crystal	symmetry	method	result
popovite (As2Cu5O10)	-	r²SCAN	rms displacement u_rms of O along [100] at T = 298 K 0.092 Å; b-axis RMS displacement of O at 298 K 0.093 Å; rms displacement of O along c at 298 K 0.103 Å
Li3NaSi6	Pnma	r²SCAN	rms displacement u_rms of Na along [100] at T = 298 K 0.122 Å; b-axis RMS displacement of Na at 298 K 0.145 Å; rms displacement of Na along c at 298 K 0.155 Å; rms displacement u_rms of Li along [100] at T = 298 K 0.135 Å; b-axis RMS displacement of Li at 298 K 0.149 Å; rms displacement of Li along c at 298 K 0.148 Å
ThSi2-type YSi2	I41/amd	r²SCAN	rms displacement of Y along c at 298 K 0.112 Å; √⟨u_⊥c²⟩ of Y at 298 K 0.093 Å; rms displacement of Si along c at 298 K 0.111 Å; √⟨u_⊥c²⟩ of Si at 298 K 0.100 Å
C2CaO6V	R-3	r2SCAN+U	rms displacement of O along c at 298 K 0.116 Å; √⟨u_⊥c²⟩ of O at 298 K 0.090 Å
AsGeNSr2	P2_1/m	r²SCAN	rms displacement u_rms of Sr along [100] at T = 298 K 0.099 Å; b-axis RMS displacement of Sr at 298 K 0.109 Å; rms displacement of Sr along c at 298 K 0.110 Å; rms displacement u_rms of Ge along [100] at T = 298 K 0.094 Å; b-axis RMS displacement of Ge at 298 K 0.099 Å; rms displacement of Ge along c at 298 K 0.090 Å
AcAsO2Ti	Cmcm	r²SCAN	rms displacement u_rms of As along [100] at T = 298 K 0.067 Å; b-axis RMS displacement of As at 298 K 0.073 Å; rms displacement of As along c at 298 K 0.072 Å; rms displacement u_rms of O along [100] at T = 298 K 0.083 Å; b-axis RMS displacement of O at 298 K 0.069 Å; rms displacement of O along c at 298 K 0.079 Å
Ca2GePd3	R-3m	r²SCAN	rms displacement of Ca along c at 298 K 0.101 Å; √⟨u_⊥c²⟩ of Ca at 298 K 0.105 Å; rms displacement of Pd along c at 298 K 0.096 Å; √⟨u_⊥c²⟩ of Pd at 298 K 0.088 Å; rms displacement of Ge along c at 298 K 0.082 Å; √⟨u_⊥c²⟩ of Ge at 298 K 0.091 Å
CaMgSn	Pnma	r²SCAN	rms displacement u_rms of Ca along [100] at T = 298 K 0.105 Å; b-axis RMS displacement of Ca at 298 K 0.109 Å; rms displacement of Ca along c at 298 K 0.109 Å; rms displacement u_rms of Mg along [100] at T = 298 K 0.115 Å; b-axis RMS displacement of Mg at 298 K 0.104 Å; rms displacement of Mg along c at 298 K 0.103 Å
GaGeHSr	P3m1	r²SCAN	rms displacement of Sr along c at 298 K 0.107 Å; √⟨u_⊥c²⟩ of Sr at 298 K 0.097 Å; rms displacement of Ga along c at 298 K 0.098 Å; √⟨u_⊥c²⟩ of Ga at 298 K 0.089 Å; rms displacement of Ge along c at 298 K 0.106 Å; √⟨u_⊥c²⟩ of Ge at 298 K 0.086 Å
TbAsO4	I41/amd	r²SCAN	rms displacement of Tb along c at 298 K 0.057 Å; √⟨u_⊥c²⟩ of Tb at 298 K 0.068 Å; rms displacement of As along c at 298 K 0.053 Å; √⟨u_⊥c²⟩ of As at 298 K 0.067 Å; rms displacement of O along c at 298 K 0.076 Å; √⟨u_⊥c²⟩ of O at 298 K 0.097 Å
Cu2HgSe2SiTe2	C2	r2SCAN+rVV10	rms displacement u_rms of Si along [100] at T = 298 K 0.098 Å; b-axis RMS displacement of Si at 298 K 0.101 Å; rms displacement of Si along c at 298 K 0.100 Å; rms displacement u_rms of Te along [100] at T = 298 K 0.114 Å; b-axis RMS displacement of Te at 298 K 0.109 Å; rms displacement of Te along c at 298 K 0.107 Å
InBr3	C2/m	r2SCAN+rVV10	rms displacement u_rms of In along [100] at T = 298 K 0.129 Å; b-axis RMS displacement of In at 298 K 0.130 Å; rms displacement of In along c at 298 K 0.167 Å; rms displacement u_rms of Br along [100] at T = 298 K 0.150 Å; b-axis RMS displacement of Br at 298 K 0.150 Å; rms displacement of Br along c at 298 K 0.167 Å
Al2GeTe	I-42d	r2SCAN+rVV10	rms displacement of Al along c at 298 K 0.106 Å; √⟨u_⊥c²⟩ of Al at 298 K 0.107 Å; rms displacement of Ge along c at 298 K 0.097 Å; √⟨u_⊥c²⟩ of Ge at 298 K 0.101 Å; rms displacement of Te along c at 298 K 0.097 Å; √⟨u_⊥c²⟩ of Te at 298 K 0.096 Å
syngenite (K2Ca(SO4)2·H2O)	-	r²SCAN	rms displacement u_rms of K along [100] at T = 298 K 0.164 Å; b-axis RMS displacement of K at 298 K 0.124 Å; rms displacement of K along c at 298 K 0.144 Å; rms displacement u_rms of Ca along [100] at T = 298 K 0.099 Å; b-axis RMS displacement of Ca at 298 K 0.096 Å; rms displacement of Ca along c at 298 K 0.108 Å
BaS3Si	C2/c	r2SCAN+rVV10	rms displacement u_rms of S along [100] at T = 298 K 0.132 Å; b-axis RMS displacement of S at 298 K 0.131 Å; rms displacement of S along c at 298 K 0.123 Å
AuKNa2O2	Pnnm	r²SCAN	rms displacement u_rms of Au along [100] at T = 298 K 0.098 Å; b-axis RMS displacement of Au at 298 K 0.115 Å; rms displacement of Au along c at 298 K 0.101 Å; rms displacement u_rms of O along [100] at T = 298 K 0.117 Å; b-axis RMS displacement of O at 298 K 0.130 Å; rms displacement of O along c at 298 K 0.111 Å